Computed values

HSE06 gives F-decorated O vacancy near the interface of amorphous SiO2 on amorphous InGaZnO4 (depth in a-InGaZnO4 = 2.2 Å, relative to interface 2) (remark: one site in one model; shallow levels aren't counted) a stable charge across the gap of amorphous InGaZnO4 of 1 e.